First-principles data

Ge2O8SiZr (Cmmm), +0.8% biaxial strain in the (001) plane
functional: rigid-ion Morse (force field)
energy relative to the unstrained cell: 2.013 meV/atom
mean in-plane stress, positive in tension: 3.977 GPa

MgO3Zn2 (P-3m1), +3% biaxial strain in the (0001) plane
functional: rigid-ion Morse (force field)
energy relative to the unstrained cell: 18.10 meV/atom
mean in-plane stress, positive in tension: 9.972 GPa

Rh3Co7 (P3m1), +2% biaxial strain in the (0001) plane, other dimensions held
functional: DFT (PBEsol)
remark: doubtful
energy relative to the unstrained cell: 16.30 meV/atom

ferroelectric lithium metaniobate (R3c), +2.4% biaxial strain in the (11-20) plane
functional: DFT (PBE)
energy relative to the unstrained cell: 7.722 meV/atom
mean in-plane stress, positive in tension: 4.698 GPa

Nb2O10TaV (Pm), +2.4% uniaxial strain along [010]
functional: PET-OMat-S+D3(BJ) (machine-learned potential)
energy relative to the unstrained cell: 4.959 meV/atom
uniaxial stress, positive in tension: 4.808 GPa

Al3Sc2Ta2 (P6/mmm), +0.5% biaxial strain in the (0001) plane
functional: PET-OMat-S (machine-learned potential)
energy relative to the unstrained cell: 0.752 meV/atom
mean in-plane stress, positive in tension: 1.297 GPa

N5Sc3Y2 (C2/m), +1.5% biaxial strain in the (001) plane
functional: DFT (PBE)
energy relative to the unstrained cell: 6.470 meV/atom
mean in-plane stress, positive in tension: 5.611 GPa

CGe3Si4 (Amm2), -0.8% uniaxial strain along [010]
functional: DFT (PBEsol)
energy relative to the unstrained cell: 0.582 meV/atom
uniaxial stress, positive in tension: -1.292 GPa

rock-salt CsBr (Fm-3m), -4.5% biaxial strain in the (001) plane
functional: DFT (PBE)
energy relative to the unstrained cell: 20.67 meV/atom
mean in-plane stress, positive in tension: -1.675 GPa

In3GaSbBi3 (Pmm2), +1% uniaxial strain along [100], other dimensions held
functional: DFT (PBEsol)
energy relative to the unstrained cell: 0.659 meV/atom
uniaxial stress, positive in tension: 0.705 GPa

GaInO6Zn3 (R3m), +3% uniaxial strain along [0001], other dimensions held
functional: PET-MAD-S 1.6 (machine-learned potential)
energy relative to the unstrained cell: 8.451 meV/atom
uniaxial stress, positive in tension: 7.475 GPa

Ga4TeSe2S (Cm), +2.4% biaxial strain in the (001) plane, other dimensions held
functional: DFT-LDA
energy relative to the unstrained cell: 7.530 meV/atom
mean in-plane stress, positive in tension: 2.317 GPa